{"formula": "monoclinic SrCaMg2Hg4Al4", "sg": "C2/m, #12", "xc": "MS0", "remark": "doubtful: it includes the strain energy of another functional's geometry", "energy relative to the composition-weighted average of CaMgHg2Al2 and SrMgHg2Al2 in their P-3m1 forms [meV/atom]": 5.518}